First-principles data

Crystal, Theory, Remark, Thermochemical threshold E_th(0 K) [eV]
"dissociative (e,2e) reaction of gas-phase CHBrI2 leading to neutral CBrI2 and the H⁺ ion", B2GP-PLYP-D3(BJ)//ωB97X-D3(BJ), this method's mean absolute error is over its lab check's limit, 17.40